HfO2(001) (monoclinic, clean surface), surface Hf atom (bonded to 5 O, and to F of the adsorbate; 0.9 Å below the adsorbate-free surface's top heavy atom) beside intact adsorbed NF3, coverage 0.95 per nm² / r2SCAN+rVV10 (remark: the surface is metastable, as it has a lower form; at best metastable, as a reacted form is lower) / d_min(Hf–O) 1.96 Å / Hf-O bond length (max) 2.26 Å / substrate–adsorbate bond distance d(Hf–F) 2.41 Å